{"compound": "Be-doped rock-salt MgO (2 Be replacing Mg in 16 formula units)", "system": "one quasi-random cell, (001) film clamped to the lattice of VN, space group P1, pseudocubic axes a ≤ b", "method": "r2SCAN+rVV10", "remark": "this method missed its lab check; r2SCAN+rVV10 missed a lab check of how strain shifts anatase's soft mode", "soft-mode frequency along a [cm-1]": 496, "soft-mode frequency along b [cm-1]": 500, "soft-mode frequency along c [cm-1]": 384, "soft-mode share of the ionic permittivity along a": 0.09, "soft-mode share of the ionic permittivity along b": 0.12, "soft-mode share of the ionic permittivity along c": 0.12}
{"compound": "the aqueous cleavage of the Ga-O bond of GaF2(H2O)-OGa(OH)2(H2O) (a cluster model of Ga2O3) by HCl", "system": "3 further explicit waters, etchant at 1 mol/L, its parts already together, a path on which the metal first binds the new group", "method": "ωB97M-V/SMD//B3LYP-D4", "remark": "this method missed its lab check; the change with temperature is unreliable; the metal has fewer neighbors than in many solids, so may react far more easily than its film; the metal may hold too few waters; ωB97M-V's barriers on metals are below measured ones; forms with a further bridge, which can be much lower, were left out", "Gibbs energy barrier at 80 °C (largest rise from the reactants or any minimum reached first) [kJ/mol]": 43.9, "log10 of the Eyring rate per bond in s⁻¹ (80 °C, 1 mol/L of preassociated etchant)": 6.4}
{"compound": "amorphous gallium-zinc oxide (2:1 Ga:Zn)", "system": "Zn atom (neighbours O at 1.96, 1.98, 1.98, 2.02 and 2.36 Å; nearest metal Ga at 3.07 Å; 2.06 Å from the defect) at an O vacancy holding one H (charge 0; as H on metal; the missing O was bonded to 2 Ga and 1 Zn; nearest metals Ga at 1.6 Å, Ga at 1.8 Å, Zn at 2.1 Å, Ga at 3.2 Å and Ga at 3.3 Å)", "method": "HSE06 on r2SCAN geometries", "remark": "a learned potential made the glass; this form is never the stable one in HSE06", "net s spin on the atom (in its PAW sphere) [electrons]": -0.001, "net p spin on the atom (in its PAW sphere) [electrons]": -0.001, "net d spin on the atom (in its PAW sphere) [electrons]": 0.001}
{"compound": "wurtzite GaN co-doped with Ca (16.7% of cation sites) and Si (16.7% of cation sites)", "system": "(0001) film, ε_xx = ε_yy = +2%, single SQS cell (Ga₃₂Ca₈Si₈N₄₈)", "method": "r2SCAN meta-GGA", "remark": "not checked against measurements", "lattice constant a [Å]": 3.306, "lattice constant c [Å]": 5.146}
{"compound": "bare W(110)", "system": "reaction [S]* + Hf(OtBu)4 → OtBu* + [S]Hf(OtBu)3* (Hf(OtBu)4 = tetrakis(tert-butoxo)hafnium) at a full inhibitor layer of butanethiol (bound by BuSH → C4H9* + S* + ½ H2; 2.7 per nm²), less one molecule per cell,, 1.48 nm² cell", "method": "optB88-vdW//r2SCAN+rVV10", "remark": "not checked against measurements; from a constrained structure, not a true saddle", "transition-state energy (relative to the separated reactants) [eV]": -0.10, "activation barrier (from the adsorbed state) [eV]": 1.45}
{"compound": "2H-tungsten diselenide", "system": "Ru at the W position", "method": "r2SCAN+rVV10 with HSE06 band edges", "zero phonon line (electron capture at charge +1) [eV]": 0.90, "relaxation energy (electron capture at charge +1) [eV]": 0.15, "mean phonon energy (electron capture at charge +1) [meV]": 18, "lower bound on the Huang Rhys factor (electron capture at charge +1)": 8.2, "classical barrier to nonradiative capture (electron capture at charge +1) [eV]": 0.99, "emission width at 300 K (electron capture at charge +1) [eV]": 0.21}
{"compound": "a-InGaZnO₄ (low density, 5.53 g/cc)", "system": "O atom (bonded to 2 In, 1 Ga and 1 Zn at 2.03 to 2.18 Å), pristine, quenched model 1", "method": "r2SCAN meta-GGA", "remark": "such values missed their lab check; a learned potential made the glass", "quadrupole coupling C_Q of ¹⁷O [MHz]": -2.30, "field-gradient asymmetry η": 0.79}
{"compound": "a-SiO₂ (4.1 Si-CH₃/nm²)", "system": "surface Si atom (bonded to 3 O, and to O of the adsorbate; 1.5 Å below the adsorbate-free surface's top heavy atom) beside reacted O2 (turned into CH3O2 (with CH3 from the slab, on Si)), at a coverage of 0.69/nm²", "method": "HSE06 ΔSCF on r2SCAN+rVV10 geometries", "remark": "its lab check passed, but had no case like this; one small patch, and a learned potential made the glass; other products may be lower", "core-level Si 2p3/2 binding energy (from the vacuum level of the adsorbate-free surface, calibrated to one measured line) [eV]": 108.11, "core-level Si 2p3/2 binding-energy shift (relative to the substrate's own line) [eV]": 0.01}
{"compound": "H-free amorphous silicon oxycarbide with 9 at.% C (Si₄₂C₁₀O₆₄ model)", "system": "reaction Si-O + H2 → Si-H + H-O of one molecule with one Si-O bond, one site picked for a low-lying TS, d(Si–O) = 1.7 Å, ∠Si–O–Si = 125°, attacked Si bound to 3 O + 1 C, leaving O to 2 Si", "method": "PBE0-D3(BJ) on r2SCAN+rVV10 geometries", "remark": "the glass is a bond-switching model", "calculated gap of the cell at Γ (before the molecule comes) [eV]": 7.16, "calculated gap of the cell at Γ (with the molecule beside it, before it reacts) [eV]": 7.19, "calculated gap of the cell at Γ (at the transition state) [eV]": 7.37, "calculated gap of the cell at Γ (in the product) [eV]": 7.44}
{"compound": "Ti(C₂H₅)I₃* → TiI₃* + C₂H₅* on Al-terminated γ-TiAl(110)", "method": "harmonic transition-state theory on optB88-vdW//rev-vdW-DF2", "remark": "the same calculation in rev-vdW-DF2 missed its lab check on barriers", "log10 of the forward rate constant in s⁻¹ (200 °C)": 8.6, "log10 of the forward rate constant in s⁻¹ (300 °C)": 9.4, "log10 of the forward rate constant in s⁻¹ (400 °C)": 10.0, "log10 of the backward rate constant in s⁻¹ (300 °C, per site at unit coverages)": 9.0}
{"compound": "rutile SnO2", "space_group": "P42/mnm", "system": "Al on Sn's site, charge 0, spin 1/2, about C2v symmetry, nucleus: Sn with 6 O at 2.06 to 2.09 Å, 4.86 Å from the atom with the most spin, mean of 4 alike", "method": "HSE06 hybrid DFT", "remark": "the isotropic part lacks core polarization", "principal ¹¹⁹Sn hyperfine value (smallest in size) [MHz]": 10.2, "principal ¹¹⁹Sn hyperfine value (middle in size) [MHz]": 12.0, "principal ¹¹⁹Sn hyperfine value (largest in size) [MHz]": 12.0}
{"compound": "gas-phase reaction Al(CH3)BrCl → Al(CH3)Cl + Br", "method": "a collision-limit estimate on ωB97M(2)//PBE0-D3(BJ) with Lindemann falloff", "remark": "not checked against measurements", "log10 of an upper bound on the rate constant in s⁻¹ (300 °C, in 100 Pa of N2)": -22.6}
{"compound": "scandium-doped ZrO₂, antipolar orthorhombic phase (Pbca), 6.25% of cation sites doped, 1.56% of oxygen sites vacant as compensation", "system": "in-plane cell vectors of the polar phase's (111) plane scaled by +2% biaxial strain, own orientation of lowest energy, one special quasi-random Zr₃₀Sc₂O₆₃ cell", "method": "HSE06 on r2SCAN+rVV10 geometries", "remark": "not checked against measurements", "calculated band gap (counting any defect levels) [eV]": 5.09}
{"compound": "bare β-Ga₂O₃ (010) surface", "system": "F atom (in C5HF6O2; bonded to C; F-C 1.35 Å; one of 3 alike) of reacted hexafluoroacetylacetone (enol) (split into C5HF6O2 (on Ga and O) and H (on O)), at a coverage of 0.73/nm²", "method": "PBEsol ΔSCF on r2SCAN+rVV10 geometries", "remark": "its lab check passed, but had no case like this; the surface is metastable, as it has a lower form; other products may be lower", "core-level F 1s binding energy (from the vacuum level of the adsorbate-free surface, calibrated to one measured line) [eV]": 693.26}
{"compound": "the reaction TiCl4(g) + 3/2 [AlCl3]2(g) + 13/2 H2(g) → Al3Ti(s) + 13 HCl(g)", "method": "optB88-vdW//rev-vdW-DF2", "remark": "this method missed its lab check, putting depositions too far uphill", "electronic reaction energy [eV]": 15.24, "reaction free energy with each gas at 1 bar (200 °C) [eV]": 12.42, "reaction free energy with each gas at 1 bar (300 °C) [eV]": 11.83, "reaction free energy with each gas at 1 bar (400 °C) [eV]": 11.26}
{"compound": "charge-compensated Dy-doped tetragonal HfO₂ (P42/nmc) with Dy on 6.25% of cation sites and vacancies on 1.56% of O sites", "system": "relaxed lattice parameters and positions (zero stress), one Hf₃₀Dy₂O₆₃ SQS, no configurational averaging", "method": "DFT (PBEsol)", "remark": "not checked against measurements", "mean optical permittivity": 5.13}